Simulation summary

* VHfS4 (I-4), ferromagnetic (001) planes stacked antiferromagnetically: HSE12s max. atomic spin moment m_s 1.089 Bohr magnetons
* FeBi6O12 (R-3): HSE06 max. atomic spin moment m_s 3.147 Bohr magnetons
* Mg6RuS6O2 (I4/mmm): HSE06 (remark: doubtful: differences from other cells or methods may come from unequal k-meshes, smearings or other settings) max. atomic spin moment m_s 1.335 Bohr magnetons
* SrCuTeO6 (P-31m): HSE06 max. atomic spin moment m_s 0.329 Bohr magnetons
* NpCl3 (P63/m): PBEsol+U max. atomic spin moment m_s 4.037 Bohr magnetons
* MnAlSn (P4/nmm), spins up-up-down-down: WC max. atomic spin moment m_s 2.146 Bohr magnetons, energy relative to the ferromagnetically initialized state 64.49 meV per Mn atom
* MgCo3V4O12 (Im-3): HSE06 (remark: doubtful: the run may have ended in a false, metastable or unconverged electronic or spin state) max. atomic spin moment m_s 1.088 Bohr magnetons
* VOF2 (Imm2), 90° spin-spiral state: LDA+U max. atomic spin moment m_s 0.764 Bohr magnetons, relative energy (FM start = 0) -0.131 meV per V atom